Na5Co2F12 (P1) was studied in r2SCAN+U, where its average volume per atom equals 12.4 Å³ per atom.